First-principles data

InGaZnO4 in the amorphous state, O atom (neighbours Ga at 1.97 Å (which has 4 O), Zn at 2.03 Å (5 O), In at 2.09 Å (5 O), In at 2.33 Å (4 O); 2.39 Å from the defect) at an O vacancy (charge 0; the missing O was bonded to 1 In, 2 Ga and 1 Zn; nearest metals In at 1.6 Å, Zn at 2.0 Å, Ga at 2.3 Å, Ga at 2.5 Å and Ga at 2.8 Å) / HSE06 on r2SCAN geometries (remark: such values missed their lab check; a learned potential made the glass; the sign means little, as η is near 1) / ¹⁷O quadrupole coupling constant (C_Q) -1.67 MHz / quadrupolar asymmetry parameter η_Q 0.91